Calculated properties

surface reaction SiH2I2* → SiH2I* + I* over MnP-structured RhSi(011), Si-terminated, axes b < a < c, with a preadsorbed F density of 10.1 per nm², supercell area of 1.58 nm² by optB88-vdW//rev-vdW-DF2 (remark: the same calculation in rev-vdW-DF2 missed its lab check on clean surfaces' barriers; the layer has a lower arrangement that the search missed; the barrier may be too high, as the path starts above the reactants' lowest state; the surface itself rearranges; counts from the reactant's rearranged layer; the top may be too high, as its layer is in a higher form than the reactant's; may include a further rebuilding of the surface) → E_TS − E(gas-phase reactant) 1.77 eV
amorphous In-Zn oxide (In:Zn = 1:1), O atom (bonded to 2 In and 2 Zn; 2.64 Å from the defect) at an O vacancy with one H 3.6 Å away (charge -1; as H on metal; the missing O was bonded to 1 In and 3 Zn; the metals nearest to the vacant site are In at 2.0 Å, Zn at 2.1 Å, In at 2.4 Å, In at 2.6 Å and Zn at 3.1 Å) by DFT-r2SCAN (remark: such values missed their lab check; a learned potential made the glass; it may ionize in a larger cell; metals trap two of the electrons, and in HSE06 such forms are almost never as stable as charge +1) → ¹⁷O quadrupole coupling constant (C_Q) -1.26 MHz, EFG asymmetry parameter η 0.67
a free-standing (010) film of 6 cation layers cut from polar orthorhombic (Pmn21) HfO2, indexed on a 3.4 × 5.1 × 3.8 Å cell, with 2 H2O taken up on each face per 26 Å² cell by one-shot HSE06 on r2SCAN+rVV10 orbitals and geometries (remark: not checked against measurements; sensitive to the arrangement of H; the k-mesh can miss a band edge) → E_ea relative to the bulk conduction-band edge (mean of both sides) 1.19 eV
bare, unpassivated (10-10) AlN, surface Al atom (bonded to 3 N, and to O of the adsorbate; level with the adsorbate-free surface's top heavy atom; Al-N 1.78 to 1.91 Å, Al-adsorbate O 1.82 Å) beside intact adsorbed Mo(CO)6, adsorption density 1.08 nm⁻² by r2SCAN ΔSCF on r2SCAN+rVV10 geometries (remark: its lab check passed, but had no case like this; a bond of the surface opens) → Al 2p3/2 chemical shift referenced to the substrate's own Al 2p3/2 line 0.06 eV, initial-state contribution to the Al 2p3/2 core-level shift relative to the substrate peak -0.11 eV, Al 2p3/2 final-state shift vs. the substrate line 0.17 eV
aqueous cleavage of the Ge-Ge bond of GeH3-GeH3 (a cluster model of germanium) by OH⁻ with N(CH3)4⁺, explicit solvation by 3 extra waters, 1 molar etchant in preassociated form, direct channel, not via an adduct by r2SCAN-D4/SMD//B3LYP-D4 (remark: this method missed its lab check; a structure keeps a stray imaginary mode) → ΔG of TS2 vs. separated reactants (H transfer, 25 °C) 87.5 kJ mol⁻¹
polar orthorhombic (Pca21) ZrO2 with Ca on 3.12% of the cation sites and W on 3.12% of the cation sites, stress-free, one quasi-random Zr30CaWO64 cell, uniform polarization reversal through the tetragonal structure by DFT-PBEsol (remark: the same calculation in r2SCAN+rVV10 missed its lab check; real films switch at far lower fields) → ideal coercive field from the steepest point of the switching energy profile, forward 8.5 MV/cm, ideal coercive field from the steepest point of the switching energy profile, backward 8.6 MV/cm
c-boron nitride, Zr_B center, charge state q = 0, spin S = 1/2 by PBEsol (partly with r2SCAN force constants) + T-matrix (remark: not checked against measurements; leaves out scattering by the defect's spin or reorientation; from a small supercell, whose images affect the defect strongly; the force constants are rough; sensitive to a small gap between the defect's levels) → lowest resonance frequency in phonon scattering from the phase shifts, including broad resonances 3.3 THz
Cu [Fm-3m], adsorbed atomic I on the (111) surface, unreconstructed, with the B step (close-packed, with a triangular microfacet), on the vicinal (332) surface with terraces 11.7 Å wide, one I per 7.6 Å of step by DFT-PBEsol (remark: the same calculation in r2SCAN+rVV10 missed its lab check) → energy gain on moving from the preferred terrace site to the preferred step site (positive if more stable at the step) 0.22 eV, change in step energy per unit length on moving I from the terrace to the step -29 meV/Å, dilute-limit Boltzmann estimate of log10(best step site occupancy/best terrace site occupancy) at 25 °C 3.6, dilute-limit Boltzmann estimate of log10(best step site occupancy/best terrace site occupancy) at 200 °C 2.3, dilute-limit Boltzmann estimate of log10(best step site occupancy/best terrace site occupancy) at 400 °C 1.6
reaction Co(iPr-amd)2* → Co(CH3CH(CH3)NC(CH2)NCH(CH3)CH3)(iPr-amd)* + H* on Si-terminated CoSi2(111) precovered with 4.0 I per nm², 1.49 nm² cell, iPr-amd: N,N'-diisopropylacetamidinate by harmonic transition-state theory on optB88-vdW//rev-vdW-DF2 (remark: the same calculation in rev-vdW-DF2 missed its lab check on clean surfaces' barriers; any barrier to entering the layer is left out; may be too fast, as any rise to the separated fragments isn't counted) → log10 of the reactive sticking coefficient at 300 °C, neglecting site blocking by the layer -4.8
Si–N bond cleavage by aqueous HF2⁻ in the silicon nitride cluster model Si(OH)3-NHSi(NH2)3, 3 additional explicit H₂O, etchant at 1 mol L⁻¹, associative reaction path by r2SCAN-D4/SMD//B3LYP-D4 (remark: this method missed its lab check; the vibrations don't confirm a saddle) → relative free energy of TS2 at 25 °C (Si-N cleavage, separated reactants taken as zero) -0.8 kJ mol⁻¹
NbAl3 [I4/mmm], D022 structure, in shear on (110) along [1-11], other stresses relaxed by DFT-r2SCAN → d(Nb–Al) of the most stretched bond at shear strain γ = 0% 2.875 Å, d(Nb–Al) of the most stretched bond at shear strain γ = 1.4% 2.893 Å, d(Nb–Al) of the most stretched bond at shear strain γ = 3.5% 2.923 Å, d(Nb–Al) of the most stretched bond at shear strain γ = 7% 2.976 Å, d(Nb–Al) of the most stretched bond at shear strain γ = 10.5% 3.034 Å, d(Nb–Al) of the most stretched bond at shear strain γ = 14% 3.097 Å
reaction Al(CH3)2Cl* → Al(CH3)Cl* + CH3* on Al-terminated RuAl(100) precovered with 1.9 dmbd per nm², 1.61 nm² cell, dmbd: 2,3-dimethylbutadiene by harmonic transition-state theory on optB88-vdW//rev-vdW-DF2 (remark: the same calculation in rev-vdW-DF2 missed its lab check on clean surfaces' barriers; may be too fast, as any rise to the separated fragments isn't counted) → log10 of the forward rate coefficient in s⁻¹ at 200 °C 4.9, log10 of the forward rate coefficient in s⁻¹ at 300 °C 6.4, log10 of the forward rate coefficient in s⁻¹ at 400 °C 7.4, log10 of the reactive sticking coefficient at 300 °C, neglecting site blocking by the layer -0.1
Si(110), with one F on each top Si atom, etch step Br(g) → Br (on the site's own Si), with the surface's Si-Si parted (the first reaction of Br• near the Si-Si chain bond of (*Si)(*SiF)SiF2; once the site has reacted with 1 F2), 1.25 nm² cell by r2SCAN+rVV10 (remark: without the halogen atom's spin-orbit coupling) → reaction ZPE change, ΔZPE_rxn (product minus separated reactants) 0.02 eV
one Si atom on free-standing graphene with a six-atom hole (one ring), at the transition state for passing through by RPBE-D3(0) on r2SCAN+rVV10 geometries (remark: the top is no saddle, but the path's highest minimum; the spin state depends on the k-mesh) → net spin magnetic moment μ_s 0.00 Bohr magnetons, m_opp,max within the PAW sphere 0.52 Bohr magnetons, μ_max (PAW sphere) 0.53 Bohr magnetons
OH-terminated amorphous SiO2 (4.1 OH nm⁻²), reaction O-H* + O-SnI3* → (O)2SnI2* + HI (later ligand exchange; following O-H* + SnI4 → O-SnI3* + HI; the grafted Sn is bonded to one O of the surface), cell area 1.45 nm² by transition-state theory on HSE06-D3(BJ)//r2SCAN+rVV10 with a CCSD(T) cluster correction (remark: r2SCAN+rVV10 missed its lab check on barriers; one patch of a glass that a learned potential made) → log10 of the first-order rate constant for barrier crossing in 1/s at 100 °C -7.8, log10 of the first-order rate constant for barrier crossing in 1/s at 200 °C -3.5, log10 of the first-order rate constant for barrier crossing in 1/s at 300 °C -0.7, log10 of the first-order rate constant for barrier crossing in 1/s at 400 °C 1.3
bare Ir(111), band of the skeletal bend at CH bonded to two C and Pt (mixed with the skeletal bend at Pt bonded to eight C; bend of CH bonded to two C and Pt; one mode per cell) at the reacting site after the step Pt(MeCp)Me3 → C9H15Pt* + H* (Pt(MeCp)Me3 dissociates at a C-H bond of the ring's methyl), 1.0 nm² cell by r2SCAN+rVV10 (remark: not checked against measurements; the product may have lower forms) → integrated IR absorption intensity per cell, polarised along the surface normal 0.3 km/mol